Computed values

Crystal & Space group & Theory & Result \\
\hline
CaAg4Sn12 & Im-3 & r2SCAN & mean Bader basin volume (Ca) 17.9 Å³; mean Bader basin volume (Ag) 22.5 Å³; mean Bader basin volume (Sn) 28.7 Å³ \\
BiSrBaO$_{4}$ & I4mm & r2SCAN & mean Bader basin volume (Ba) 24.9 Å³; mean Bader basin volume (Sr) 18.8 Å³; mean Bader basin volume (Bi) 14.0 Å³; mean Bader basin volume (O) 16.4 Å³ \\
Fe$_{2}$ICl$_{6}$ & C2/c & r2SCAN+U+rVV10 & mean Bader basin volume (Fe) 11.2 Å³; mean Bader basin volume (I) 45.1 Å³; mean Bader basin volume (Cl) 33.2 Å³ \\
MoFe$_{3}$Sr$_{4}$O$_{12}$ & Im$\bar{3}$m & r2SCAN+U & mean Bader basin volume (Sr) 15.7 Å³; mean Bader basin volume (Fe) 7.1 Å³; mean Bader basin volume (Mo) 8.0 Å³; mean Bader basin volume (O) 12.5 Å³ \\
Sn(CH3)2(SCN)2 & Pmmn & r2SCAN+rVV10 & mean Bader basin volume (Sn) 15.3 Å³; mean Bader basin volume (C) 11.9 Å³; mean Bader basin volume (N) 19.6 Å³; mean Bader basin volume (H) 6.5 Å³; mean Bader basin volume (S) 30.2 Å³ \\
PdIrSrGe$_{2}$ & I$\bar{4}$m2 & r2SCAN & mean Bader basin volume (Sr) 17.9 Å³; mean Bader basin volume (Ir) 23.1 Å³; mean Bader basin volume (Pd) 19.2 Å³; mean Bader basin volume (Ge) 18.5 Å³ \\
ordered Hf$_{0.5}$Zr$_{0.5}$W$_{2}$ & F$\bar{4}$3m & r2SCAN & mean Bader basin volume (Hf) 14.5 Å³; mean Bader basin volume (Zr) 14.1 Å³; mean Bader basin volume (W) 20.4 Å³ \\
C$_{12}$H$_{8}$Br$_{2}$N$_{2}$O$_{2}$Ru & Pc & r2SCAN+rVV10 & mean Bader basin volume (N) 12.1 Å³; mean Bader basin volume (H) 6.2 Å³; mean Bader basin volume (Ru) 13.2 Å³; mean Bader basin volume (C) 10.6 Å³; mean Bader basin volume (O) 20.6 Å³; mean Bader basin volume (Br) 39.1 Å³ \\
CuPtNiFe & I$\bar{4}$m2 & r2SCAN & mean Bader basin volume (Fe) 10.0 Å³; mean Bader basin volume (Ni) 11.2 Å³; mean Bader basin volume (Pt) 17.9 Å³; mean Bader basin volume (Cu) 10.7 Å³ \\
AlB$_{2}$ & P6/mmm & r2SCAN & mean Bader basin volume (Al) 4.3 Å³; mean Bader basin volume (B) 10.5 Å³ \\
Rh$_{4}$Sc$_{3}$Y & R$\bar{3}$m & r2SCAN & mean Bader basin volume (Y) 13.6 Å³; mean Bader basin volume (Sc) 10.4 Å³; mean Bader basin volume (Rh) 23.6 Å³ \\
Pt$_{3}$Rh$_{2}$V$_{3}$ & Immm & r2SCAN & mean Bader basin volume (V) 9.5 Å³; mean Bader basin volume (Rh) 14.9 Å³; mean Bader basin volume (Pt) 18.3 Å³ \\
Sb$_{5}$Se$_{8}$ & F$\bar{4}$3m & r2SCAN+rVV10 & mean Bader basin volume (Sb) 23.4 Å³; mean Bader basin volume (Se) 35.7 Å³ \\
NbPdZn2 & P4/mmm & r2SCAN & mean Bader basin volume (Nb) 16.4 Å³; mean Bader basin volume (Pd) 16.8 Å³; mean Bader basin volume (Zn) 13.2 Å³ \\
C$_{10}$H$_{12}$S$_{4}$ & P$\bar{1}$ & r2SCAN+rVV10 & mean Bader basin volume (C) 9.7 Å³; mean Bader basin volume (H) 6.4 Å³; mean Bader basin volume (S) 23.8 Å³ \\
tyrrellite (Co$_{2}$CuSe$_{4}$) & - & r2SCAN & mean Bader basin volume (Cu) 14.7 Å³; mean Bader basin volume (Co) 10.2 Å³; mean Bader basin volume (Se) 22.0 Å³ \\